Calculations on Ge substituting for Si in Cu2HgSiSe4 (space group I-4) (1 in 4) with DFT (LDA) (remark: doubtful: it includes the strain energy of another functional's geometry) yield an energy of substitution of 0.38 eV. With DFT-r2SCAN, we obtain for a Se substitutional on S (Se_S) in corderoite (Cl2Hg3S2) (space group No. 199) (1 out of 8) an energy of substitution of -0.07 eV. Calculations on Bi substituting for Ge (site 3 of 3) in SnSi6Ge7 (space group R3) (1 in 21) with SevenNet-0 (machine-learned potential) yield an energy of substitution of 1.12 eV. With DFT (LDA), we obtain for a N substitutional on O (N_O) (next to 3 Mg and 3 Zn) in Mg2O3Zn (space group No. 164) (biaxial ε_∥ = +3% in (0001) ({111} in cubic indices), 1/12 substitution) (remark: doubtful: it includes the strain energy of another functional's geometry) an energy of substitution of 4.92 eV. With DFT-r2SCAN, we obtain for a Pb substitutional on In (Pb_In) (site 5 of 6) in Al2AsIn6N7 (space group No. 8) (1 out of 12) (remark: doubtful: it includes the strain energy of another functional's geometry) an energy of substitution of 2.27 eV. Calculations on a P substitutional on N (P_N) (next to 6 Mo) in CMoNNb (space group No. 156) (1 out of 8) with DFT-PBE yield an energy of substitution of 1.13 eV. Calculations on C substituting for N (next to 6 Nb) in TaNb2N3 (space group P-6m2) (1 in 12) with DFT-PBEsol yield an energy of substitution of 1.95 eV. Calculations on C substituting for N (next to 1 In, 2 Sc and 3 Y) in Y2ScInN4 (space group I-4m2) (1 in 16) with MACE-MPA-0+D3(BJ) (machine-learned potential) yield an energy of substitution of 3.43 eV.